1. Al4Si in I4/m, (100) surface, 12.5 Å film: HSE06 theoretical band gap 0.0 eV
2. Ca3In2As4 in C2/m: M06-2X theoretical band gap 3.1 eV
3. Pd2TeSe6(11-20) surface in P-31m, d_slab = 10.1 Å: HSE06 theoretical band gap 0.6 eV
4. CoTa2Se6 in C2/m: MGGAC theoretical band gap 0.0 eV
5. GaAlBi2 in I-42d, (110) surface, 6.7 Å film: HSE12 theoretical band gap 0.5 eV
6. W2MoVO8 in Cmm2: r²SCAN theoretical band gap 0.0 eV
7. Sc4FeGa, (010) film, about 12 Å thick (on the ordered crystal's own axes), with Hf for the outermost Sc: MS-PBEl theoretical band gap 0.0 eV
8. ScNiAlN(100) surface in P4/nmm, d_slab = 9.9 Å: HSE06 theoretical band gap 0.0 eV
9. MgPd3P, thin (010)-oriented layer, thickness: approx. 8 Å, indexing: ordered cell, substitution: Li for outermost Mg: HSE06 theoretical band gap 0.0 eV
10. MgZrAl(10-10) surface in P-62m, d_slab = 13.6 Å: mTASK theoretical band gap 0.0 eV
11. VMoC in P3m1: HSE06 theoretical band gap 0.0 eV [lab value: VMoC (hexagonal): band gap = 0 eV (a metal, no gap)]
12. HfRuSi(010) surface in Pnma, d_slab = 6.1 Å: HSE06 theoretical band gap 0.0 eV